According to r2SCAN+SOC, the point defect Cd_Li in CuLi2As (space group P-3m1, No. 164) (1 out of 36) (remark: doubtful: it includes the strain energy of another functional's geometry) has a substitution energy of 1.94 eV.
According to HSE06 hybrid DFT, Al2B2N3As (space group Cm, No. 8) (remark: doubtful: it includes the strain energy of another functional's geometry) has a formation energy of -0.62 eV/atom.
At the r2SCAN meta-GGA level, a neutral Te-on-Cd antisite (next to 2 Se and 2 Te) in Cd3Zn2Se4Te (space group Imm2) (30-atom cell) (remark: doubtful: the moment doesn't fit the electron count, so bands are partly filled on this k-mesh) shows a net spin moment of the cell of 0.667 μB and a largest spin moment on one atom of 0.226 μB.
According to DFT (PBEsol), a (010) slab of VTiO4 (space group Imm2, No. 44) (7.5 Å slab) has a largest spin moment on one atom of 0.822 μB.
At the DFT (PBEsol) level, TaZr4N4 (space group I4/m, No. 87) shows a density of states within about 0.4 eV of the Fermi level of 0.326 states/eV per atom.
According to HSE03+SOC, a (10-11) slab of ScYO3 (space group R-3, No. 148) (9.1 Å slab) has a calculated band gap of 3.98 eV. Measurements on ScYO3 (phase not stated) find a band gap of 5.8 eV (film, co-sputtered on Ge).
According to r2SCAN meta-GGA, a (100) slab of CoYGe2 (space group Cmcm, No. 63) (8.2 Å slab) has a surface energy of 1.44 J/m2.
At the HISS level, the (001) surface of Rh4InSn6 (space group I-42m) (9.7 Å film) (remark: doubtful) shows a density of states within about 0.2 eV of the Fermi level of 0.375 states/eV per atom.
According to HSE06 hybrid DFT, a (100) slab of CuPtSrAs2 (space group P4/nmm, No. 129) (8.7 Å slab) (remark: doubtful: it includes the strain energy of another functional's geometry) has a surface energy of 0.81 J/m2.
At the r2SCAN meta-GGA level, the neutral point defect V_Zn in Zn2CdMg3O6 (space group C222, No. 21) (48-atom simulation cell) shows a net spin moment of the cell of 2 μB and a largest spin moment on one atom of 0.476 μB.
According to r2SCAN+rVV10, the neutral point defect Sb_Ga (4-fold site) in Ga3Pt4Sr2Sb (space group P-4m2, No. 115) (30-atom simulation cell) has a density of states within about 0.4 eV of the Fermi level of 0.380 states/eV per atom.
According to r2SCAN meta-GGA, the (11-20) surface of SnGe4Se2Te3 (space group R3m) (4.1 Å film) has an ionization energy of 4.93 eV.